[PBEsol] AuIrPdTi in I-4m2, no. 119: Debye temperature ΘD from the average sound velocity = 328.4 K